Simulation summary

Task: estimate the r2SCAN+rVV10 result for the etch step *Cu + *I → CuI(g) (the Cu is an adatom, and takes I from the terrace) on Cu(100) with 1.0×10¹⁴ I/cm² on its terrace (1.01 nm² cell).
Answer: Cu-I distance at the transition state (a bond that the reaction forms) 2.88 Å, Cu-I distance at the transition state (a bond that the reaction breaks, shortest of 3) 2.61 Å, Cu-I distance at the transition state (a bond that the reaction breaks, longest of 3) 3.97 Å and lower bound on the transition state's imaginary frequency 32 cm-1